Q: What does DFT-HSE06 give for a Mn–Cd defect pair (Mn_Ga–Cd_Ga) in wurtzite GaN (charge +1, spin 1, about Cs symmetry, nucleus: Ga with 4 N at 1.92 to 2.01 Å, 3.22 Å from the atom with the most spin, mean of 2 alike) (remark: the isotropic part lacks core polarization)?
A: The isotropic ⁶⁹Ga hyperfine coupling a is 27.8 MHz and the axial ⁶⁹Ga hyperfine coupling b (A∥ = a + 2b) is 1.93 MHz.

Q: What does DFT-HSE06 give for a Ge–Ca defect pair (Ge_Ga–Ca_Ga) in β-Ga₂O₃ (charge +1, spin 1/2, on the Ga site with 4 O at a mean 1.84 Å and the Ga site with 6 O at a mean 2.00 Å, about C1 symmetry, nucleus: Ga with 6 O at 1.94 to 2.09 Å, 4.4 Å from the atom with the most spin) (remark: the isotropic part lacks core polarization)?
A: The isotropic ⁶⁹Ga hyperfine coupling a is -8.03 MHz and the axial ⁶⁹Ga hyperfine coupling b (A∥ = a + 2b) is 0.70 MHz.

Q: What does PBEsol on HSE06 geometries give for a Ti atom occupying a Ga lattice site in zinc-blende GaAs (charge -1, spin 1, about Td symmetry, nucleus: Ga with 4 As at 2.42 to 2.47 Å, 4.03 Å from the atom with the most spin, mean of 12 alike) (remark: the isotropic part lacks core polarization)?
A: The isotropic ⁶⁹Ga hyperfine coupling a is 81.4 MHz and the axial ⁶⁹Ga hyperfine coupling b (A∥ = a + 2b) is 0.86 MHz.